Computed values

## Ti3S2Se4 (P3m1)
mBEEF results
remark: doubtful: it includes the strain energy of another functional's geometry
ΔH<sub>f</sub>: -1.23 eV atom⁻¹

## Ag1 O7 S2 Ta1 (Cmcm, no. 63)
r²SCAN results
remark: doubtful: it includes the strain energy of another functional's geometry
ΔH<sub>f</sub>: -1.67 eV atom⁻¹